Computed values

formula; case; theory; remark; σ_peak (O K-edge absorption, 1st of 2 peaks) [Mb]; O K-edge XAS peak cross-section (peak 2 of 2) [Mb]
amorphous InGaZnO4; "O atom (of a hydroxyl; neighbours Zn at 1.98 Å (which has 4 O), In at 2.20 Å (6 O), In at 2.46 Å (6 O); H at 0.980 Å; 0.98 Å from the defect) at interstitial H (charge +1; as a hydroxyl; nearest metals Zn at 2.4 Å, In at 2.7 Å, In at 2.9 Å, Zn at 2.9 Å and In at 2.9 Å), 1 eV broadening, energy scale calibrated to ZnO's measured peak"; LAK with a full core hole on r2SCAN geometries; "not checked against measurements; a learned potential made the glass; includes a lasting rearrangement of the glass"; 1.26; 1.07